First-principles data

ZrCoPt₂, slab model of the (100) surface, approximately 8 Å in thickness, {110}-oriented in the parent tetragonal frame, iridium in place of the outermost cobalt; HSE06; magnetic moment per atom 0.24 Bohr magnetons per atom
monoclinic MnSnS₄ (P2/m, #10), ultrathin sheet, layer count 3; r2SCAN+rVV10; magnetic moment per atom 0.49 Bohr magnetons per atom